Task: estimate the optB88-vdW//rev-vdW-DF2 result for RuH(PF3)2 adsorbed on Ru/Si-terminated CsCl-type RuSi(110) (remark: the same calculation in rev-vdW-DF2 missed its lab check).
Answer: formation energy ΔEf with respect to solid ruthenium and gaseous HF, PH3 and H2 -5.29 eV

Q: What does HSE06 give for interstitial H in amorphous In-Ga oxide (In:Ga = 2:1) (mean over 4 sites with 1 In around the site, Fermi level at the conduction band minimum, against ½H2) (remark: a learned potential made the glass; not checked against measurements)?
A: The defect formation energy for q = -1, with only the hydride counted at q = -1 is 1.29 eV.